Calculated properties

compound & space group & system & functional & remark & result \\
\hline
CGe2Si & No. 115 & Sb_Ge center, site fraction 1/16 & LAK & - & density of states within about 0.4 eV of the Fermi level 0.107 states/eV per atom \\
N3NbTa5 & No. 8 & Nb_Ta⁰ center (site 3 of 3), cell size N_atoms = 27 & DFT (r2SCAN) & - & density of states within about 0.4 eV of the Fermi level 0.348 states/eV per atom \\
TiGa3O6 & R3 & - & DFT-PBE & doubtful & density of states within about 0.4 eV of the Fermi level 0.318 states/eV per atom; spin polarisation near the Fermi level 90.12 % \\
Ag3Li & No. 194 & Vac_Li⁰ center, +3% biaxial strain in the (0001) plane, 24-atom supercell & DFT (r2SCAN) & doubtful & density of states within about 0.4 eV of the Fermi level 0.261 states/eV per atom \\
fcc gold & - & Vac_Au⁰ center, cell size N_atoms = 27 & DFT-PBE & doubtful & density of states within about 0.4 eV of the Fermi level 0.356 states/eV per atom \\
hexagonal molybdenum monophosphide & - & - & MS2 & - & density of states within about 0.4 eV of the Fermi level 0.385 states/eV per atom \\
ordered Hf0.375Ti0.625Si & No. 6 & Al_Si center (site 8 of 8), with 6.25% aluminum & DFT-PBE & - & density of states within about 0.4 eV of the Fermi level 0.376 states/eV per atom \\
AgAu3 & No. 12 & H_i⁰ center, cell size N_atoms = 36 & DFT-PBEsol & - & density of states within about 0.4 eV of the Fermi level 0.274 states/eV per atom \\
Pt2Al3 & P-3m1 & neutral Al vacancy (6-fold site), 30-atom cell & TPSS & - & density of states within about 0.4 eV of the Fermi level 0.226 states/eV per atom \\
TaSSe & P3m1 & neutral Se vacancy (site 1 of 4), 36-atom cell & PBE+D3(BJ) & doubtful & density of states within about 0.4 eV of the Fermi level 0.612 states/eV per atom \\
HfScSi & No. 194 & Vac_Hf⁰ center, cell size N_atoms = 36 & DFT (LDA) & - & density of states within about 0.4 eV of the Fermi level 0.860 states/eV per atom \\
titanium(II) selenide & No. 194 & - & GFN1-xTB (tight binding) & - & density of states within about 0.4 eV of the Fermi level 3.272 states/eV per atom \\
face-centered cubic palladium & - & O_i⁰ center, cell size N_atoms = 27 & AM05 & doubtful: the average over energy may be far from the value at the Fermi level itself, and can even change the other way & density of states within about 0.4 eV of the Fermi level 1.544 states/eV per atom \\
AlVC2 & P3m1 & Ti substituting for V (5-fold site), under +2% of biaxial strain in the (0001) plane (on the ordered crystal's own axes), 1 in 8 & DFT-PBEsol & - & density of states within about 0.4 eV of the Fermi level 0.321 states/eV per atom \\
TaW7N8 & Pm & neutral W vacancy (site 2 of 7), 32-atom cell & AM05 & - & density of states within about 0.4 eV of the Fermi level 0.394 states/eV per atom \\
half-Heusler NiSbZn & - & Ag_Ni center, site fraction 1/8 & DFT-PBEsol & - & density of states within about 0.4 eV of the Fermi level 0.341 states/eV per atom \\
Ni2ZnGe & Fm-3m & neutral Ge vacancy, 32-atom cell & DFT (LDA) & - & density of states within about 0.4 eV of the Fermi level 0.543 states/eV per atom \\
CHf4N3 & No. 65 & - & DFT (LDA) & - & density of states within about 0.4 eV of the Fermi level 0.254 states/eV per atom \\
C15 Co2Ti & - & Sc_Ti center, with 25% scandium & DFT (LDA) & - & density of states within about 0.4 eV of the Fermi level 1.282 states/eV per atom \\
Al11La3 & No. 12 & Sn_Al center (12-fold site), site fraction 1/22 & DFT (r2SCAN) & - & density of states within about 0.4 eV of the Fermi level 0.369 states/eV per atom \\
CHfN2Zr2 & No. 156 & Vac_Hf⁰ center, cell size N_atoms = 24 & DFT-PBE & - & density of states within about 0.4 eV of the Fermi level 0.184 states/eV per atom \\
C2TaZr & No. 166 & - & DFT-PBE & - & density of states within about 0.4 eV of the Fermi level 0.277 states/eV per atom \\
Mo2NbSe8W & No. 25 & Vac_Mo⁰ center (site 1 of 2), cell size N_atoms = 24 & vdW-DF & - & density of states within about 0.4 eV of the Fermi level 0.603 states/eV per atom \\
MoTe2 & - & sheet & DFT-PBE & - & density of states within about 0.4 eV of the Fermi level 0.293 states/eV per atom \\